First-principles data

compound, space group, case, method, remark, result
alpha-quartz SiO2, P3221, "P on Si's site next to interstitial H, charge +1, spin 1/2, about C1 symmetry, nucleus: O with 2 Si at 1.62 Å, 3.22 Å from the atom with the most spin", r2SCAN on HSE06 geometries, this charge is never the stable one; in a test radical the isotropic part was over 25% off the all-electron value, "isotropic part of the ¹⁷O hyperfine tensor -9.78 MHz; oxygen-17 anisotropic hyperfine constant b, defined by A∥ = a + 2b -2.08 MHz"
TiAl3, No. 139, Au dopant on a Ti site, optB86b-vdW on r2SCAN geometries, not checked against measurements, "E_sol(Au), μ_Au = E_bulk(Au), μ_Ti = E_bulk(Ti) 1.52 eV"